{"compound": "monoclinic Ru6Ta5Ti", "space_group": "P2/m, No. 10", "system": "at 12 GPa", "method": "DFT-r2SCAN", "lattice constant a [Å]": 5.342, "lattice constant b [Å]": 4.299, "lattice constant c [Å]": 7.838, "density [g/cm³]": 14.46, "mean distance to the nearest neighbour [Å]": 2.607}